DFT results

When La$_{2}$AgIn$_{3}$ intermetallic in P3m1 is calculated with DFT-r2SCAN, the density of states within about 0.2 eV of the Fermi level is 0.162 states/eV per atom.
When TaW$_{6}$ intermetallic in I4/mmm is calculated with DFT-PBEsol, the density of states within about 0.2 eV of the Fermi level is 0.349 states/eV per atom, the shear modulus (Hill average) is 143.1 GPa, the Young's modulus (Hill average) is 371.3 GPa, the elastic constant C11 is 519.3 GPa, the elastic constant C12 is 196.0 GPa and the elastic constant C13 is 201.0 GPa.
We ran HSEsol on the (110) surface of Pt5Cu in C2/m (10.7 Å film) and found that its density of states within about 0.2 eV of the Fermi level is 0.686 states/eV per atom.
We ran DFT-r2SCAN on a (10$\bar{1}$1)-oriented film of Zn$_{4}$Al intermetallic (about 10 Å thick ({733} on the underlying cubic axes), with Li for the outermost Zn) (remark: doubtful) and found that its density of states within about 0.2 eV of the Fermi level is 0.355 states/eV per atom.
We ran SG4 on a (10$\bar{1}$0) slab of ScAu$_{5}$ intermetallic in P$\bar{6}$2m (8.6 Å film) and found that its density of states within about 0.2 eV of the Fermi level is 0.344 states/eV per atom.
We ran HISS on ScZrPSe (11$\bar{2}$0) in R3m (7.3 Å film) and found that its density of states within about 0.2 eV of the Fermi level is 0.381 states/eV per atom.
When a (11$\bar{2}$0) slab of ScAuIn intermetallic in P$\bar{6}$m2 (4.7 Å film) is calculated with DFT (LDA) (remark: doubtful), the density of states within about 0.2 eV of the Fermi level is 1.340 states/eV per atom.
We ran r2SCAN+SOC on the (010) surface of CaAu3Sn3 in P21/m (4.7 Å film) (remark: doubtful) and found that its density of states within about 0.2 eV of the Fermi level is 0.290 states/eV per atom.
We ran DFT-r2SCAN on Nb$_{3}$TiC$_{2}$Ge$_{2}$ in P3m1 and found that its density of states within about 0.2 eV of the Fermi level is 0.464 states/eV per atom.
When a (10$\bar{1}$0) slab of Sc$_{3}$RhAl$_{3}$Si$_{2}$ (scandium rhodium aluminum silicide) in P$\bar{6}$2m (5.7 Å film) is calculated with vdW-DF3-opt2, the density of states within about 0.2 eV of the Fermi level is 0.541 states/eV per atom.
We ran DFT-r2SCAN on a (110) slab of Hf$_{3}$ZrFe$_{4}$ intermetallic in P4/mmm (8.8 Å film) (remark: doubtful) and found that its density of states within about 0.2 eV of the Fermi level is 0.823 states/eV per atom.
When Ca$_{4}$YIn$_{5}$ intermetallic in P4/mmm is calculated with DFT-r2SCAN, the density of states within about 0.2 eV of the Fermi level is 0.429 states/eV per atom.